- amorphous InGaZnO4 of low density (5.53 g/cm³), Ga atom (neighbours O at 1.83, 1.88 and 1.94 Å; H at 1.56 Å; nearest metal Zn at 3.02 Å; 1.56 Å from the defect) at an O vacancy with one H 2.7 Å away (charge -1; as H on metal; the missing O was bonded to 1 Ga and 2 Zn; the metals nearest to the vacant site are Ga at 1.4 Å, Zn at 1.8 Å, Ga at 2.9 Å, Zn at 3.4 Å and Ga at 3.7 Å): LAK ΔSCF on r2SCAN geometries (remark: not checked against measurements; a learned potential made the glass; metals trap two of the electrons, and in HSE06 such forms are almost never as stable as charge +1; without the cell's charged background, about 0.2 eV higher per unit of positive charge) Ga 2p core-level binding energy shift relative to the Ga average in the defect-free film -0.13 eV
- a-GaZnO (Ga:Zn = 1:2), Ga atom (with a share of the trapped electrons; neighbours O at 1.90, 1.90, 2.08 and 2.12 Å; nearest metal Zn at 2.85 Å; 1.8 Å from the defect) at an O vacancy (charge 0; the missing O was bonded to 1 Ga and 3 Zn; nearest metals Zn at 1.6 Å, Zn at 1.7 Å, Ga at 1.8 Å, Zn at 2.3 Å and Zn at 3.5 Å): HSE06 ΔSCF on r2SCAN geometries (remark: not checked against measurements; a learned potential made the glass) Ga 2p core-level binding energy shift relative to the Ga average in the defect-free film 0.05 eV